Simulation summary

At the r²SCAN+U + spin-orbit coupling level, holes in Na2NiO2 in Cmc21 shows a thermopower at 900 K for a doping level of 1e+18 cm⁻³ of 894 μV K⁻¹, a thermopower at 900 K for a doping level of 1e+19 cm⁻³ of 696 μV K⁻¹, a thermopower at 900 K for a doping level of 1e+20 cm⁻³ of 498 μV K⁻¹ and a thermopower at 900 K for a doping level of 1e+21 cm⁻³ of 298 μV K⁻¹.
According to HSE06 + spin-orbit coupling, holes in La₃AuO₆ in #10 has a thermopower at 900 K for a doping level of 1e+18 cm⁻³ of 781 μV K⁻¹, a thermopower at 900 K for a doping level of 1e+19 cm⁻³ of 583 μV K⁻¹, a thermopower at 900 K for a doping level of 1e+20 cm⁻³ of 384 μV K⁻¹ and a thermopower at 900 K for a doping level of 1e+21 cm⁻³ of 188 μV K⁻¹.
At the r²SCAN + spin-orbit coupling level, holes in Al2SiTe in I-42d (remark: The undoped crystal's own electrons and holes change the coefficient by 10 μV/K or more up to 10¹⁸ per cm³ at 900 K, and the second set's often at heavier doping and lower temperature too. Those values hang on the gap, and on giving electrons and holes the same relaxation time. r2SCAN usually makes a gap too narrow. HSE06 gives these bands a gap of 1.45 eV) shows a thermopower at 900 K for a doping level of 1e+18 cm⁻³ of 667 μV K⁻¹, a thermopower at 900 K for a doping level of 1e+19 cm⁻³ of 481 μV K⁻¹, a thermopower at 900 K for a doping level of 1e+20 cm⁻³ of 291 μV K⁻¹ and a thermopower at 900 K for a doping level of 1e+21 cm⁻³ of 129 μV K⁻¹.
At the HSE06 + spin-orbit coupling level, holes in Ag₃VSeS₃ in #160 shows a thermopower at 900 K for a doping level of 1e+18 cm⁻³ of 724 μV K⁻¹, a thermopower at 900 K for a doping level of 1e+19 cm⁻³ of 526 μV K⁻¹, a thermopower at 900 K for a doping level of 1e+20 cm⁻³ of 330 μV K⁻¹ and a thermopower at 900 K for a doping level of 1e+21 cm⁻³ of 147 μV K⁻¹.
At the HSE06 + spin-orbit coupling level, holes in BaSi2P2 in P42mc shows a thermopower at 900 K for a doping level of 1e+18 cm⁻³ of 499 μV K⁻¹, a thermopower at 900 K for a doping level of 1e+19 cm⁻³ of 305 μV K⁻¹, a thermopower at 900 K for a doping level of 1e+20 cm⁻³ of 138 μV K⁻¹ and a thermopower at 900 K for a doping level of 1e+21 cm⁻³ of 70 μV K⁻¹.
According to HSE06 + spin-orbit coupling, holes in CdSeO₄ in #31 has a thermopower at 900 K for a doping level of 1e+18 cm⁻³ of 899 μV K⁻¹, a thermopower at 900 K for a doping level of 1e+19 cm⁻³ of 701 μV K⁻¹, a thermopower at 900 K for a doping level of 1e+20 cm⁻³ of 502 μV K⁻¹ and a thermopower at 900 K for a doping level of 1e+21 cm⁻³ of 304 μV K⁻¹.
According to r²SCAN + spin-orbit coupling, electrons in La3(TeO6)(BO3) in P63 has a thermopower at 900 K for a doping level of 1e+18 cm⁻³ of -696 μV K⁻¹, a thermopower at 900 K for a doping level of 1e+19 cm⁻³ of -498 μV K⁻¹, a thermopower at 900 K for a doping level of 1e+20 cm⁻³ of -301 μV K⁻¹ and a thermopower at 900 K for a doping level of 1e+21 cm⁻³ of -117 μV K⁻¹.
At the r²SCAN + spin-orbit coupling level, holes in PbTa2V2O11 in R-3m shows a thermopower at 900 K for a doping level of 1e+18 cm⁻³ of 822 μV K⁻¹, a thermopower at 900 K for a doping level of 1e+19 cm⁻³ of 623 μV K⁻¹, a thermopower at 900 K for a doping level of 1e+20 cm⁻³ of 426 μV K⁻¹ and a thermopower at 900 K for a doping level of 1e+21 cm⁻³ of 234 μV K⁻¹.
At the HSE06 + spin-orbit coupling level, electrons in ScTiTaO₆ in #102 shows a thermopower at 900 K for a doping level of 1e+18 cm⁻³ of -789 μV K⁻¹, a thermopower at 900 K for a doping level of 1e+19 cm⁻³ of -591 μV K⁻¹, a thermopower at 900 K for a doping level of 1e+20 cm⁻³ of -392 μV K⁻¹ and a thermopower at 900 K for a doping level of 1e+21 cm⁻³ of -196 μV K⁻¹.
At the HSE06 + spin-orbit coupling level, holes in o-Zr₃N₄ shows a thermopower at 900 K for a doping level of 1e+18 cm⁻³ of 641 μV K⁻¹, a thermopower at 900 K for a doping level of 1e+19 cm⁻³ of 444 μV K⁻¹, a thermopower at 900 K for a doping level of 1e+20 cm⁻³ of 254 μV K⁻¹ and a thermopower at 900 K for a doping level of 1e+21 cm⁻³ of 106 μV K⁻¹.
At the HSE06 + spin-orbit coupling level, electrons in K₂Cd(N₃)₄ in #12 shows a thermopower at 900 K for a doping level of 1e+18 cm⁻³ of -760 μV K⁻¹, a thermopower at 900 K for a doping level of 1e+19 cm⁻³ of -562 μV K⁻¹, a thermopower at 900 K for a doping level of 1e+20 cm⁻³ of -363 μV K⁻¹ and a thermopower at 900 K for a doping level of 1e+21 cm⁻³ of -157 μV K⁻¹.
At the HSE06 + spin-orbit coupling level, electrons in Bi₂S₆O₂₁ in #2 (remark: The electrons are so heavy that they may hop rather than move in bands, which the calculation assumes) shows a thermopower at 900 K for a doping level of 1e+18 cm⁻³ of -738 μV K⁻¹, a thermopower at 900 K for a doping level of 1e+19 cm⁻³ of -539 μV K⁻¹, a thermopower at 900 K for a doping level of 1e+20 cm⁻³ of -340 μV K⁻¹ and a thermopower at 900 K for a doping level of 1e+21 cm⁻³ of -131 μV K⁻¹.